| compound | system | theory | result |
|---|---|---|---|
| Al₃Lu(111) (L1_2, Cu3Au prototype) with one C* adsorbate per cell | lateral cell area of 120 Å² | r2SCAN | mean interatomic distance of bonded Al–C pairs linking added atoms and substrate 1.99 Å; mean interatomic distance of bonded Lu–C pairs linking added atoms and substrate 2.52 Å |
| L10 TiAl(111) with one adsorbed C atom per cell | lateral cell area of 111 Å² | r2SCAN | mean interatomic distance of bonded Al–C pairs linking added atoms and substrate 1.88 Å; mean interatomic distance of bonded Ti–C pairs linking added atoms and substrate 2.22 Å |